DFT results

formula, symmetry, case, method, result
Y3Pd2Sn3, P31m, "Pt_Pd, 1 out of 6", PET-OMat-S (machine-learned potential), ΔE_sub -0.51 eV
CsKSiF2Br2Cl2, F222, -, PBEsol, direction-averaged optical dielectric constant 2.640; orientationally averaged refractive index in the long-wavelength limit 1.625